DFT results

When TlAs4O6I (P6/mmm) is calculated with r2SCAN+rVV10 shifted to the HSE06 gap, the onset of direct absorption at 1 per μm is 4.34 eV, the calculated onset above band gap is 0.67 eV, the onset of direct absorption at 10 per μm is 4.41 eV, the direct absorption at 589 nm is 0.00 per μm and the efficiency of an ideal solar cell 0.5 μm thick by direct absorption is 0.0 %. We ran r2SCAN+rVV10 on C4H12CaO10 (P-1) and found that its nearest neighbours (H–O) is 0.98 Å, its nearest neighbours (H–C) is 1.10 Å, its nearest neighbours (C–O) is 1.25 Å and its nearest neighbours (Ca–O) is 2.39 Å. When La2Fe3Ni (R-3m) is calculated with DFT-r2SCAN, the mean Bader basin volume (La) is 20.8 Å³, the mean Bader basin volume (Ni) is 16.9 Å³ and the mean Bader basin volume (Fe) is 16.1 Å³. We ran r2SCAN+rVV10 on Tl4Pm3BiS8 (R-3m) and found that its volume is 27 Å³/atom.